First-principles data

BaNbO3Br [No. 107] by r2SCAN+rVV10 → magnetization M 0.0 μ_B/atom
barium platinate [No. 194] by HSE06 → magnetization M 0.0 μ_B/atom
RbAu4In6 [P-6m2] by r2SCAN → magnetization M 0.0 μ_B/atom
Ba3(ClO4)2Cl4 [No. 44] by r2SCAN → magnetization M 0.0 μ_B/atom
BaCrHO2 [No. 63] by PBE → magnetization M 0.0 μ_B/atom
Mn2FeSn3 [No. 65] by r2SCAN → magnetization M 0.0 μ_B/atom
Y2Pd3Si2 [No. 55] by r2SCAN → magnetization M 0.0 μ_B/atom
Eu2RhPd2Si3 [No. 38] by r2SCAN → magnetization M 0.0 μ_B/atom
BeSbF5 [No. 12] by r2SCAN+rVV10 → magnetization M 0.0 μ_B/atom
RbFeTe2 [No. 140] by PBE → magnetization M 0.0 μ_B/atom
kieserite-type CoSO4·H2O by PBE → magnetization M 0.0 μ_B/atom
AgCu3O4 [R-3] by r2SCAN → magnetization M 0.0 μ_B/atom